Crystal	Space group	Functional	Remark	Mixing energy relative to Ir7Cd and Ir7Al in the Fm-3m structure [meV atom⁻¹]
Ir21Al2Cd	Immm	HSE06 hybrid DFT	doubtful: it includes the strain energy of another functional's geometry	-13.39